{"formula": "Sr2TmMoO6", "sg": "C2/m", "xc": "r2SCAN+U", "remark": "4f levels left out", "energy above the convex hull [meV atom⁻¹]": 0.0, "ρ_calc [g/cm^3]": 6.51, "M_tot (excl. 4f) [μB per formula unit]": 0.00}
{"formula": "ordered Mg0.5Cd0.5S", "sg": "P3m1, no. 156", "xc": "DFT (r2SCAN)", "mean Bader charge on magnesium atoms [e]": 1.68, "mean Bader charge on cadmium atoms [e]": 0.94, "mean Bader charge on sulfur atoms [e]": -1.31}
{"formula": "CoGeOSe", "sg": "Pca2_1, no. 29", "xc": "hybrid DFT (HSE06)", "computed minimum vertical gap between the valence and conduction bands [eV]": 2.02}
{"formula": "cadmium protactinium oxide (CdPa2O6)", "sg": "Immm, no. 71", "xc": "DFT (r2SCAN)", "energy above the convex hull [meV atom⁻¹]": 0.0, "atomisation energy per atom [eV atom⁻¹]": 6.76, "ρ_calc [g/cm^3]": 9.54, "energy of formation including the spin-orbit interaction [eV atom⁻¹]": -3.349}
{"formula": "barium hypomanganate (Ba3Mn2O8)", "sg": "R-3m, no. 166", "xc": "r2SCAN+U", "elastic tensor component C11 [GPa]": 117, "elastic tensor component C12 [GPa]": 55.6, "elastic tensor component C13 [GPa]": 54.5, "elastic tensor component C33 [GPa]": 153, "elastic tensor component C44 [GPa]": 37.5, "elastic tensor component C14 [GPa]": -6.8}
{"formula": "ScNiPt2", "sg": "I4/mmm", "xc": "DFT (r2SCAN)", "Sc local moment [Bohr magnetons]": -0.04, "Ni local moment [Bohr magnetons]": 0.74, "Pt local moment [Bohr magnetons]": 0.09}
{"formula": "cuprous azide (CuN3)", "sg": "I4_1/amd, no. 141", "xc": "r2SCAN+rVV10", "average Bader volume per Cu atom [Å^3]": 12.1, "average Bader volume per N atom [Å^3]": 11.1}
{"formula": "La2AgSn2", "sg": "P4/mbm", "xc": "DFT (r2SCAN)", "lanthanum 5d occupation number per atom": 2.2, "DOS-weighted average of E − EF over occupied La 5d states [eV]": -1.77, "lanthanum 4f occupation number per atom": 0.1, "DOS-weighted average of E − EF over occupied La 4f states [eV]": -1.32, "silver 4d occupation number per atom": 9.8, "DOS-weighted average of E − EF over occupied Ag 4d states [eV]": -4.56}